Within HSE, SrIn2S4 in Cccm is found to have a calculated min. direct gap of 3.31 eV and a calculated band gap with SOC of 3.26 eV.

Tl2AgAsCl6 in I4/m was studied in r²SCAN+rVV10, where its calculated min. direct gap equals 2.64 eV and its calculated band gap with SOC equals 1.70 eV.

Fr3Ce(PO4)2 in P-3m1 was studied in HSE, where its calculated min. direct gap equals 4.13 eV.

LaIClF in R3m was studied in HSE, where its calculated min. direct gap equals 4.16 eV, its calculated band gap with SOC equals 3.76 eV and its calculated direct band gap with SOC equals 3.80 eV.

NiSBr in Pmmn was studied in HSE, where its calculated min. direct gap equals 0.38 eV.

Within HSE, Ca2AgNpO6 in C2/m is found to have a calculated min. direct gap of 1.88 eV.

Within HSE, Pb2Br3Cl in C2/m is found to have a calculated min. direct gap of 3.94 eV, a calculated band gap with SOC of 3.24 eV and a calculated direct band gap with SOC of 3.32 eV.

Within HSE, RbCrP2Se4S3 in C2 is found to have a calculated min. direct gap of 2.64 eV.

Within HSE, Li2BeI4 in I-42m is found to have a calculated min. direct gap of 5.31 eV, a calculated band gap with SOC of 4.95 eV and a calculated direct band gap with SOC of 4.95 eV.

FrMn(HSO4)(SO4)·2H2O in P1 was studied in r²SCAN+U, where its calculated min. direct gap equals 4.53 eV and its calculated band gap with SOC equals 4.46 eV.

C14H12N2O3 in P-1 was studied in HSE, where its calculated min. direct gap equals 3.70 eV and its calculated band gap with SOC equals 3.70 eV.

Within HSE, Rb2NpF7 in C2/c is found to have a calculated min. direct gap of 3.32 eV.